Computed values

Compound  Case  Functional  Remark  Initial-state Ga 1s binding-energy shift (relative to its element's mean in the defect-free film) [eV]  Initial-state Ga 1s binding-energy shift (relative to the same atom without the defect) [eV]
amorphous In-Ga oxide (In:Ga = 1:2)  Ga atom (bonded to 4 O; 3.69 Å from the defect) at an O vacancy (charge +2; the missing O was bonded to 3 Ga; nearest metals Ga at 2.0 Å, Ga at 2.1 Å, Ga at 2.2 Å, In at 3.2 Å and Ga at 3.7 Å)  r2SCAN  not checked against measurements; a learned potential made the glass; includes a lasting rearrangement of the glass; without the cell's charged background, about 0.2 eV higher per unit of positive charge; with the core hole its sign may differ  0.65  0.27
amorphous Ga-Zn oxide (Ga:Zn = 2:1)  Ga atom (bonded to 4 O; to 5 O without the defect; 3.90 Å from the defect) at interstitial H (charge -1; as H on metal; nearest metals Ga at 1.6 Å, Zn at 2.1 Å, Ga at 2.3 Å, Ga at 2.9 Å and Ga at 3.1 Å)  r2SCAN  not checked against measurements; a learned potential made the glass; usually not the lowest form at this charge; includes a lasting rearrangement of the glass; without the cell's charged background, about 0.2 eV higher per unit of positive charge; with the core hole its sign may differ  -0.28  0.01
amorphous Ga-Zn oxide (Ga:Zn = 1:1)  Ga atom (bonded to 4 O; 3.84 Å from the defect) at an O vacancy holding one H (charge +1; as H on metal; the missing O was bonded to 1 Ga and 3 Zn; nearest metals Zn at 2.0 Å, Zn at 2.0 Å, Ga at 2.1 Å, Zn at 2.1 Å and Ga at 3.2 Å)  r2SCAN  not checked against measurements; a learned potential made the glass; without the cell's charged background, about 0.2 eV higher per unit of positive charge; with the core hole its sign may differ  0.13  -0.06
amorphous Ga-Zn oxide (Ga:Zn = 5:1)  Ga atom (bonded to 4 O; 3.26 Å from the defect) at an O vacancy (charge +2; the missing O was bonded to 3 Ga; nearest metals Ga at 2.2 Å, Ga at 2.3 Å, Ga at 2.4 Å, Ga at 2.9 Å and Ga at 3.3 Å)  r2SCAN  not checked against measurements; a learned potential made the glass; without the cell's charged background, about 0.2 eV higher per unit of positive charge; with the core hole its sign may differ  0.07  0.02
amorphous In-Ga oxide (In:Ga = 1:5)  Ga atom (bonded to 6 O; 2.67 Å from the defect) at interstitial H (charge +1; as a hydroxyl; nearest metals Ga at 2.5 Å, In at 2.6 Å, Ga at 2.6 Å, In at 2.6 Å and Ga at 2.7 Å)  r2SCAN  not checked against measurements; a learned potential made the glass; without the cell's charged background, about 0.2 eV higher per unit of positive charge; with the core hole its sign may differ  -0.31  0.37
amorphous InGaZnO4 cooled from the melt at 3 K/ps  Ga atom (bonded to 5 O; 3.59 Å from the defect) at interstitial H (charge +1; as a hydroxyl; nearest metals Ga at 2.3 Å, Ga at 2.6 Å, In at 2.8 Å, Zn at 2.9 Å and In at 3.0 Å)  r2SCAN  not checked against measurements; a learned potential made the glass; includes a lasting rearrangement of the glass; without the cell's charged background, about 0.2 eV higher per unit of positive charge; with the core hole its sign may differ  -0.13  -0.39
amorphous In-Ga-Zn oxide (In:Ga:Zn = 2:3:1)  Ga atom (bonded to 5 O; 3.95 Å from the defect) at interstitial H (charge -1; as a hydroxyl; nearest metals Ga at 2.3 Å, Zn at 2.5 Å, In at 2.6 Å, Ga at 3.1 Å and In at 3.1 Å)  r2SCAN  not checked against measurements; a learned potential made the glass; metals trap two of the electrons, and in HSE06 such forms are almost never as stable as charge +1; includes a lasting rearrangement of the glass; without the cell's charged background, about 0.2 eV higher per unit of positive charge; with the core hole its sign may differ  0.18  0.25
amorphous phase of In-Ga-Zn-O with 4:2:3 cation stoichiometry  Ga atom (neighbours O at 1.82, 1.87 and 1.89 Å; H at 1.58 Å; nearest metal Zn at 3.20 Å; 1.58 Å from the defect) at an O vacancy with one H 3.4 Å away (charge -1; as H on metal; the missing O was bonded to 1 In, 1 Ga and 2 Zn; the metals nearest to the vacant site are In at 1.4 Å, In at 2.1 Å, In at 2.1 Å, Zn at 3.0 Å and Ga at 3.4 Å)  r2SCAN  not checked against measurements; a learned potential made the glass; metals trap two of the electrons, and in HSE06 such forms are almost never as stable as charge +1; without the cell's charged background, about 0.2 eV higher per unit of positive charge; with the core hole its sign may differ  0.46  -0.07
Ga2O3 in the amorphous phase  Ga atom (bonded to 4 O; 3.18 Å from the defect) at interstitial H (charge +1; as a hydroxyl; nearest metals Ga at 2.3 Å, Ga at 2.4 Å, Ga at 2.4 Å, Ga at 2.5 Å and Ga at 2.9 Å)  r2SCAN  not checked against measurements; a learned potential made the glass; without the cell's charged background, about 0.2 eV higher per unit of positive charge; with the core hole its sign may differ  0.83  0.36
a-Ga-Zn-O (cation ratio Ga:Zn = 1:5)  Ga atom (bonded to 4 O; 3.76 Å from the defect) at an O vacancy with one H 2.5 Å away (charge -1; as H on metal; the missing O was bonded to 1 Ga and 3 Zn; the metals nearest to the vacant site are Ga at 1.6 Å, Zn at 1.6 Å, Zn at 1.7 Å, Zn at 2.5 Å and Ga at 3.2 Å)  r2SCAN  not checked against measurements; a learned potential made the glass; metals trap two of the electrons, and in HSE06 such forms are almost never as stable as charge +1; without the cell's charged background, about 0.2 eV higher per unit of positive charge; with the core hole its sign may differ  -0.18  0.02
a-In-Ga-O (cation ratio In:Ga = 1:1)  Ga atom (bonded to 5 O; to 4 O without the defect; 3.14 Å from the defect) at interstitial H (charge -1; as a hydroxyl; nearest metals In at 2.4 Å, Ga at 2.6 Å, In at 2.8 Å, Ga at 3.1 Å and Ga at 3.3 Å)  r2SCAN  not checked against measurements; a learned potential made the glass; metals trap two of the electrons, and in HSE06 such forms are almost never as stable as charge +1; without the cell's charged background, about 0.2 eV higher per unit of positive charge; with the core hole its sign may differ  -0.36  -0.21
amorphous phase of In-Ga-Zn-O with 4:1:1 cation stoichiometry  Ga atom (bonded to 5 O; 3.02 Å from the defect) at an O vacancy with one H 4.1 Å away (charge -1; as H on metal; the missing O was bonded to 3 In and 1 Ga; the metals nearest to the vacant site are In at 1.6 Å, In at 1.7 Å, In at 2.5 Å, In at 3.3 Å and In at 3.4 Å)  r2SCAN  not checked against measurements; a learned potential made the glass; it may ionize in a larger cell; metals trap two of the electrons, and in HSE06 such forms are almost never as stable as charge +1; without the cell's charged background, about 0.2 eV higher per unit of positive charge; with the core hole its sign may differ  0.27  0.02